Within r2SCAN+U, Ba7CaLa16Cu4Pt4O40 (P1) is found to have a mean atomic volume of 15.5 Å^3/atom.
Mn2Pt5Ge (Pbam) was studied in r²SCAN, where its mean atomic volume equals 14.9 Å^3/atom.
Ta2TcOs (Fm-3m) was studied in r²SCAN, where its mean atomic volume equals 15.9 Å^3/atom.
Ru2HfSi (Fm-3m) was studied in r²SCAN, where its mean atomic volume equals 14.5 Å^3/atom.